ωB97M-V/SMD//B3LYP-D4 gives the aqueous reaction Si(NHSiH₃)(OSiH₃)(OH)-NHSiH₃ + H₃O⁺ (acid hydrolysis of the Si-N bond, silicon oxynitride cluster model) (3 extra explicit H2O, [etchant] = 1 M, associative pathway) (remark: this method missed its lab check) a G_rel of the product complex (25 °C, reference: infinitely separated reactants) of -24.5 kJ/mol.
PBE0-D3(BJ)/SMD//B3LYP-D4 predicts that the cleavage of the Ge–O bond by H₃PO₄ in water for the Ge(OH)₂F-OGe(OH)₃ cluster model of GeO₂ (3 extra explicit H2O, [etchant] = 1 M, associative pathway) (remark: this method missed its lab check) has a G_rel of the product complex (25 °C, reference: infinitely separated reactants) of 10.5 kJ/mol.
PBE0-D3(BJ)/SMD//B3LYP-D4 gives the aqueous oxidation of the In-As bond of In(OH)2(H2O)-AsH2 (a cluster model of InAs) by H2O2 (3 further explicit waters, etchant at 1 mol/L, multistep oxidation) (remark: this method missed its lab check; includes the metal's uptake of water; the metal may hold too few waters) a G_rel of the product complex (25 °C, reference: infinitely separated reactants) of -266.5 kJ/mol.
ωB97M-V/C-PCM//B3LYP-D4 predicts that the aqueous cleavage of the Si-O bond of Si(OH)3-OAl(OH)3⁻ (a cluster model of a silicate of Al) by HF (3 extra explicit H2O, [etchant] = 1 M, associative pathway) (remark: this method missed its lab check; includes the metal's uptake of water; the metal may hold too few waters; forms with a further bridge, which can be much lower, were left out) has a G_rel of the product complex (25 °C, reference: infinitely separated reactants) of -3.8 kJ/mol.
ωB97M-V/C-PCM//B3LYP-D4 predicts that the aqueous cleavage of the Si-O bond of Si(OH)3-OSiH3 (a cluster model of SiO2) by H3PO4 with H3O⁺ (3 further explicit waters, etchant at 1 mol/L, its parts already together, associative path) (remark: this method missed its lab check) has a G_rel of the product complex (25 °C, reference: infinitely separated reactants) of 29.2 kJ/mol.
PBE0-D3(BJ)/SMD//B3LYP-D4 gives the aqueous cleavage of the Si-Sn bond of SiF3-SnH3 (a cluster model of SiGeSn) by HF (3 further explicit waters, etchant at 1 mol/L, associative path) (remark: this method missed its lab check) a G_rel of the product complex (25 °C, reference: infinitely separated reactants) of -66.5 kJ/mol.
DLPNO-CCSD(T)/CBS//B3LYP-D4 plus ωB97M-V/SMD solvation gives F⁻-induced Ge–Si bond scission in the SiGe model cluster Ge(SiH₃)(OH)₂-SiH₃ in water (1 further explicit water, etchant at 1 mol/L, associative path) (remark: this method missed its lab check; with so few waters the separated reactants lie too high, so the etchant seems too reactive) a G_rel of the product complex (25 °C, reference: infinitely separated reactants) of -8.5 kJ/mol.
DLPNO-CCSD(T)/CBS//B3LYP-D4 plus ωB97M-V/SMD solvation gives the aqueous Si(GeH₃)(OH)₂-GeH₃ + HF₂⁻ reaction (Si–Ge cleavage, SiGe cluster model) (no further explicit waters, etchant at 1 mol/L, associative path) (remark: this method missed its lab check; with so few waters the separated reactants lie too high, so the etchant seems too reactive) a G_rel of the product complex (25 °C, reference: infinitely separated reactants) of -90.5 kJ/mol.